Computed values

Task: estimate the r2SCAN result for the (041) surface of Mg5Ga6 in Cmmm.
Answer: WF 3.80 eV

Task: estimate the r2SCAN result for a (30$\bar{1}$) slab of Ba$_{3}$Cu$_{4}$As$_{4}$ in C2/m, #12.
Answer: WF 1.65 eV